At the r2SCAN+U level, monoclinic Ba2Ni2ClF7 [P21/m] shows an electron effective mass in a direction tilted 3 degrees from the c axis of 10 mₑ and an electron effective mass along b of 13 mₑ.

At the r2SCAN+U level, monoclinic Zn4MnO5 [Cm] shows a me* at 16° from [101] of 0.22 mₑ and an electron effective mass perpendicular to that direction of 0.23 mₑ.

According to r2SCAN, orthorhombic TlCu2TaS4 [Ama2] has an electron effective mass me* along the a direction of 0.99 mₑ, an electron effective mass along b of 1.1 mₑ and an effective electron mass in the c direction of 2.8 mₑ.

At the r2SCAN+rVV10 level, C7H7BN2O [P21/c] shows an electron effective mass along b of 3.3 mₑ and a me* at 22° from [101] of 15 mₑ.